Calculated properties

the reaction SiH3CH3* → SiH2CH3* + H* on Co/Si-terminated CoSi(100) precovered with 13.7 Si per nm², 1.17 nm² cell by harmonic transition-state theory on r²SCAN+rVV10//rev-vdW-DF2 (remark: the same calculation in rev-vdW-DF2 missed its lab check on clean surfaces' barriers; the slab's lower magnetic state isn't used) => log₁₀ of the forward rate constant k$_f$ (s⁻¹) at 200 °C 5.8, log₁₀ of the forward rate constant k$_f$ (s⁻¹) at 300 °C 6.8, log₁₀ of the forward rate constant k$_f$ (s⁻¹) at 400 °C 7.5, 300 °C reverse rate constant per site at unit coverages, log10(k/s⁻¹) -1.4, log10 of the reactive sticking probability at 300 °C -5.2
hfac* + CH$_3$OH* → Hhfac* + CH$_3$O* on Ir(100), Hhfac: hexafluoroacetylacetone (enol), hfac: hexafluoroacetylacetonate by harmonic transition-state theory on optB88-vdW//rev-vdW-DF2 (remark: the same calculation in rev-vdW-DF2 missed its lab check on barriers) => log10 of the forward rate constant in s⁻¹ at 200 °C, per site at unit coverages 8.7, log10 of the forward rate constant in s⁻¹ at 300 °C, per site at unit coverages 9.2, log10 of the forward rate constant in s⁻¹ at 400 °C, per site at unit coverages 9.5, 300 °C reverse rate constant per site at unit coverages, log10(k/s⁻¹) 7.6
surface reaction Al(CH$_2$CHCH$_2$)(CH$_3$)$_2$_ads → Al(CH$_3$)$_2$_ads + CH$_2$CHCH$_2$_ads on NiAl(100), Al termination by harmonic transition-state theory on rev-vdW-DF2 (remark: this method missed its lab check on barriers; no saddle was found on the path; further bonds break past the saddle) => log₁₀ of the forward rate constant k$_f$ (s⁻¹) at 200 °C 12.1, log₁₀ of the forward rate constant k$_f$ (s⁻¹) at 300 °C 12.5, log₁₀ of the forward rate constant k$_f$ (s⁻¹) at 400 °C 12.8, 300 °C reverse rate constant per site at unit coverages, log10(k/s⁻¹) 6.7, log10 of the reactive sticking probability at 300 °C 0.0
reaction Ru(C$_6$H$_6$)(chd)* → Ru(cyclo[CCHCHCHCHCH])(chd)* + H* on Ru(0001) precovered with 7.5 CO per nm², 1.59 nm² cell, chd: 1,3-cyclohexadiene by harmonic transition-state theory on rev-vdW-DF2 (remark: this method missed its lab check on clean surfaces' barriers) => log₁₀ of the forward rate constant k$_f$ (s⁻¹) at 200 °C 3.7, log₁₀ of the forward rate constant k$_f$ (s⁻¹) at 300 °C 5.4, log₁₀ of the forward rate constant k$_f$ (s⁻¹) at 400 °C 6.7
O abstraction from HCOOH* forming CHOH* and O* on Rh(211) functionalized with 1.7 acac per nm², 1.78 nm² cell, acac: acetylacetonate by harmonic transition-state theory on r²SCAN+rVV10//rev-vdW-DF2 (remark: the same calculation in rev-vdW-DF2 missed its lab check on clean surfaces' barriers; the slab's lower magnetic state isn't used) => log₁₀ of the forward rate constant k$_f$ (s⁻¹) at 200 °C 1.3, log₁₀ of the forward rate constant k$_f$ (s⁻¹) at 300 °C 3.1, log₁₀ of the forward rate constant k$_f$ (s⁻¹) at 400 °C 4.3, 300 °C reverse rate constant per site at unit coverages, log10(k/s⁻¹) 1.2
the reaction SiF2N(CH3)2* → N(CH3)2* + SiF2* on Mo/Si-terminated tetragonal MoSi2(110) by harmonic transition-state theory on r²SCAN+rVV10//rev-vdW-DF2 (remark: the same calculation in rev-vdW-DF2 missed its lab check on barriers) => log₁₀ of the forward rate constant k$_f$ (s⁻¹) at 200 °C 1.7, log₁₀ of the forward rate constant k$_f$ (s⁻¹) at 300 °C 3.7, log₁₀ of the forward rate constant k$_f$ (s⁻¹) at 400 °C 5.2, 300 °C reverse rate constant per site at unit coverages, log10(k/s⁻¹) 8.4
reaction Ru(dmbd)(CO)3* → Ru(dmbd)(CO)2* + CO* on Al-terminated RuAl(100) precovered with 1.9 CH3CH(CH2)CH3 per nm², 1.61 nm² cell, dmbd: 2,3-dimethylbutadiene by harmonic transition-state theory on rev-vdW-DF2 (remark: this method missed its lab check on clean surfaces' barriers; the saddle has no imaginary mode on a rigid slab; may be too fast, as any rise to the separated fragments isn't counted) => log₁₀ of the forward rate constant k$_f$ (s⁻¹) at 200 °C 7.0, log₁₀ of the forward rate constant k$_f$ (s⁻¹) at 300 °C 8.0, log₁₀ of the forward rate constant k$_f$ (s⁻¹) at 400 °C 8.7
H$_2$O(ads) → OH(ads) + H(ads) on Mo(321) at a C$_6$H$_6$ precoverage of 1.2 nm⁻², 1.67 nm² cell by harmonic transition-state theory on optB88-vdW//rev-vdW-DF2 (remark: the same calculation in rev-vdW-DF2 missed its lab check on clean surfaces' barriers) => log₁₀ of the forward rate constant k$_f$ (s⁻¹) at 200 °C 9.3, log₁₀ of the forward rate constant k$_f$ (s⁻¹) at 300 °C 9.9, log₁₀ of the forward rate constant k$_f$ (s⁻¹) at 400 °C 10.3, 300 °C reverse rate constant per site at unit coverages, log10(k/s⁻¹) -5.0
adsorbed CH$_3$ → adsorbed CH$_2$ + adsorbed H on θ-CuAl$_2$(101) with Al/Cu termination by harmonic transition-state theory on RPBE//rev-vdW-DF2 => log₁₀ of the forward rate constant k$_f$ (s⁻¹) at 200 °C -2.1, log₁₀ of the forward rate constant k$_f$ (s⁻¹) at 300 °C 0.4, log₁₀ of the forward rate constant k$_f$ (s⁻¹) at 400 °C 2.2, 300 °C reverse rate constant per site at unit coverages, log10(k/s⁻¹) 6.7
Zr(CH$_3$)$_2$* → Zr(CH$_2$)(CH$_3$)* + H* step on Al-terminated D0₂₃-ZrAl$_3$(110) by harmonic transition-state theory on optB88-vdW//rev-vdW-DF2 (remark: the same calculation in rev-vdW-DF2 missed its lab check on barriers; the barrier may be too low, as DFT didn't follow the whole path) => log₁₀ of the forward rate constant k$_f$ (s⁻¹) at 200 °C 4.1, log₁₀ of the forward rate constant k$_f$ (s⁻¹) at 300 °C 5.6, log₁₀ of the forward rate constant k$_f$ (s⁻¹) at 400 °C 6.7, 300 °C reverse rate constant per site at unit coverages, log10(k/s⁻¹) 6.1
Hf(HF)NF2* dissociation into HfNF2* and HF* on the Hf/N-terminated HfN(100) surface by harmonic transition-state theory on r²SCAN+rVV10//rev-vdW-DF2 (remark: the same calculation in rev-vdW-DF2 missed its lab check on barriers; a reactant or product has no intact minimum) => log₁₀ of the forward rate constant k$_f$ (s⁻¹) at 200 °C 7.6, log₁₀ of the forward rate constant k$_f$ (s⁻¹) at 300 °C 8.6, log₁₀ of the forward rate constant k$_f$ (s⁻¹) at 400 °C 9.2
the reaction AlCl2F* → AlCl2* + F* on Al-terminated Ni2Al3(10-11) by harmonic transition-state theory on RPBE//rev-vdW-DF2 => log₁₀ of the forward rate constant k$_f$ (s⁻¹) at 200 °C 7.8, log₁₀ of the forward rate constant k$_f$ (s⁻¹) at 300 °C 8.7, log₁₀ of the forward rate constant k$_f$ (s⁻¹) at 400 °C 9.4, 300 °C reverse rate constant per site at unit coverages, log10(k/s⁻¹) 10.2, log10 of the reactive sticking probability at 300 °C 0.0
Si$_3$H$_8$* → SiH$_3$SiHSiH$_3$* + H* step on CoSi$_2$(111) with Si termination and 3.4 EtCp per nm² preadsorbed, 1.49 nm² cell by harmonic transition-state theory on RPBE//rev-vdW-DF2 (remark: the layer has a lower arrangement that the search missed; the reactant is unbound in this method, so this means little) => log₁₀ of the forward rate constant k$_f$ (s⁻¹) at 200 °C -22.0, log₁₀ of the forward rate constant k$_f$ (s⁻¹) at 300 °C -16.3, log₁₀ of the forward rate constant k$_f$ (s⁻¹) at 400 °C -12.3
reaction Si$_2$H$_6$* → SiH$_3$SiH$_2$* + H* on Si-terminated TaSi$_2$(10-12) precovered with 7.9 CH$_3$O per nm², 1.53 nm² cell by harmonic transition-state theory on optB88-vdW//rev-vdW-DF2 (remark: the same calculation in rev-vdW-DF2 missed its lab check on clean surfaces' barriers; the surface itself rearranges; the layer rearranges into a lower form than its reference; an adsorbed state may be short-lived; it may split as it lands; the layer has a lower arrangement that the search missed; counts from the reactant's rearranged layer; the top may be too high, as its layer is in a higher form than the reactant's; the search may have missed a lower arrangement of the layer; may include a further rebuilding of the surface; the barrier may be far too high, as the top wasn't joined to the reactant; no saddle, as the path falls straight to the products) => log₁₀ of the forward rate constant k$_f$ (s⁻¹) at 200 °C 1.8, log₁₀ of the forward rate constant k$_f$ (s⁻¹) at 300 °C 3.2, log₁₀ of the forward rate constant k$_f$ (s⁻¹) at 400 °C 4.2
reaction Al(N(CH3)2)2(hfac)* → Al(N(CH3)2)2* + hfac* on Al/Cu-terminated η2-CuAl(001) (axes b < c < a), hfac: hexafluoroacetylacetonate by harmonic transition-state theory on r²SCAN+rVV10//rev-vdW-DF2 (remark: the same calculation in rev-vdW-DF2 missed its lab check on barriers; the barrier may be too low, as DFT didn't follow the whole path) => log₁₀ of the forward rate constant k$_f$ (s⁻¹) at 200 °C 2.3, log₁₀ of the forward rate constant k$_f$ (s⁻¹) at 300 °C 4.1, log₁₀ of the forward rate constant k$_f$ (s⁻¹) at 400 °C 5.4, 300 °C reverse rate constant per site at unit coverages, log10(k/s⁻¹) 6.8, log10 of the reactive sticking probability at 300 °C 0.0